Crystal & Symmetry & System & Theory & Remark & Result \\
\hline
polar o-phase (Pca21) ZrO$_{2}$ (001) film with 6 layers of metal ions and vacuum on both sides & - & polar axis c, 1×2 cell, with 2 × (OH⁻ added on the positive face and H⁺ added on the negative face), doped with 1 La for Zr and 1 interstitial H per 53 Å² cell, dopants in the outermost cation layer at the polarization's negative face & r²SCAN+rVV10 & not checked against measurements & mean effective coordination number of La 5.0; mean bond length of La 2.381 Å; mean Bader charge of La 2.19 e; shortest distance from La to H 3.40 Å; mean change in the bond vectors far from the dopants 0.01 Å \\
trigonal niobium subnitride (Nb$_{2}$N) & P-31m & vacancy-mediated La diffusion, on Nb's site, paired with a vacancy of Nb & optB86b-vdW on r²SCAN geometries & not checked against measurements; activation energies built on it missed their lab check & migration barrier (within the (001) plane) 3.89 eV; upper bound on the migration barrier (in all three dimensions) 4.13 eV; top of the highest hop in which the guest moves (above the lowest guest-vacancy pair) 3.89 eV \\
parallel bilayer of GaSe-type AlS on HfS2 midway between AbC AbbA and AbC BccB stacking & - & sites lettered from the bottom, anions in capitals, strained to a common lattice & optB86b-vdW & not checked against measurements & energy relative to AbC AbbA stacking 19.43 meV per unit cell; interlayer spacing between the facing atomic planes 3.181 Å; electrostatic potential step (vacuum above minus below) 69.8 mV \\
amorphous indium-zinc oxide (1:2 In:Zn) & - & O atom (bonded to 1 In and 3 Zn; 2.73 Å from the defect) at interstitial H (charge -1; as a hydroxyl; nearest metals Zn at 2.7 Å, In at 2.7 Å, Zn at 2.8 Å, Zn at 3.1 Å and Zn at 3.1 Å) & r²SCAN & such values missed their lab check; a learned potential made the glass; it may ionize in a larger cell; metals trap two of the electrons, and in HSE06 such forms are almost never as stable as charge +1; includes a lasting rearrangement of the glass & quadrupole coupling C_Q of ¹⁷O 3.19 MHz; field-gradient asymmetry η 0.37 \\